DFT results

Q: What does rVV10+U give for RbCrS2 [R3m, #160]?
A: The theoretical E_gap is 1.53 eV.

Task: estimate the TASK result for Cd2SnSiSb4 [I-4].
Answer: theoretical E_gap 0.55 eV

Task: estimate the PBEsol+D3 result for InGaAl2N4 [R3m, #160].
Answer: theoretical E_gap 1.15 eV

Task: estimate the LDA result for MnCo2Ni2 [C2/m, #12].
Answer: theoretical E_gap 0.00 eV